DFT results

According to r2SCAN, AuSn (space group Fddd) has a colour CIELAB (L*) of 92, a colour CIELAB (a*) of 0.00, a colour CIELAB (b*) of 1 and a colour CIELAB (C*) of 1.